* LiLa2FeO6 (space group R-3), interstitial O: r2SCAN+U binding energy of an extra oxygen atom to the host lattice -1.48 eV, excess volume of the cell with one added O atom over the pristine cell 15.8 Å³, ΔM_tot of the cell on adding one O atom 0.00 μB, magnitude of the volume change on inserting one O atom 15.76 Å³
* Sc3SbTe3 (space group I4132), O at an interstitial site: r2SCAN+rVV10 binding energy of an extra oxygen atom to the host lattice 2.62 eV, excess volume of the cell with one added O atom over the pristine cell 14.4 Å³, ΔM_tot of the cell on adding one O atom 0.00 μB
* AgCu7 (space group Pmmm), O at an interstitial site: BEEF-vdW binding energy of an extra oxygen atom to the host lattice 0.26 eV, excess volume of the cell with one added O atom over the pristine cell 11.6 Å³, ΔM_tot of the cell on adding one O atom 0.00 μB
* AuMgEr (space group P-62m), O at an interstitial site: DFT (r2SCAN) (remark: 4f moments left out) binding energy of an extra oxygen atom to the host lattice 4.55 eV, excess volume of the cell with one added O atom over the pristine cell 6.0 Å³, ΔM_tot of the cell on adding one O atom 0.00 μB
* PtFe4 (space group I4/m), O at an interstitial site: DFT (r2SCAN) (remark: with a doubt in its output) binding energy of an extra oxygen atom to the host lattice 0.86 eV
* CoNiSi4 (space group P4/mmm), interstitial O: DFT (PBEsol) binding energy of an extra oxygen atom to the host lattice 0.85 eV, excess volume of the cell with one added O atom over the pristine cell 11.9 Å³, ΔM_tot of the cell on adding one O atom 0.00 μB
* AlZr4C3 (space group P63/mmc), O at an interstitial site: revTPSS binding energy of an extra oxygen atom to the host lattice 4.30 eV, excess volume of the cell with one added O atom over the pristine cell 6.7 Å³, ΔM_tot of the cell on adding one O atom 0.00 μB
* W5Nb (space group Cmmm), O at an interstitial site: revTPSS binding energy of an extra oxygen atom to the host lattice 0.22 eV, excess volume of the cell with one added O atom over the pristine cell 9.2 Å³, ΔM_tot of the cell on adding one O atom 0.00 μB
* Zr5Si4 (space group P41212), interstitial O: DFT (r2SCAN) binding energy of an extra oxygen atom to the host lattice 3.52 eV, excess volume of the cell with one added O atom over the pristine cell 7.7 Å³, ΔM_tot of the cell on adding one O atom 0.00 μB
* NiCu3 (space group Pm-3m), interstitial O: DFT (r2SCAN) binding energy of an extra oxygen atom to the host lattice 0.30 eV, excess volume of the cell with one added O atom over the pristine cell 10.9 Å³, ΔM_tot of the cell on adding one O atom 0.00 μB
* Sn3HgSbP (space group P21/m), O at an interstitial site: r2SCAN+rVV10 binding energy of an extra oxygen atom to the host lattice 2.20 eV, excess volume of the cell with one added O atom over the pristine cell 14.8 Å³, ΔM_tot of the cell on adding one O atom 0.00 μB
* Cu10BaP4 (space group C2/m), O at an interstitial site: DFT (PBEsol) binding energy of an extra oxygen atom to the host lattice 1.85 eV, excess volume of the cell with one added O atom over the pristine cell 12.2 Å³, ΔM_tot of the cell on adding one O atom 0.00 μB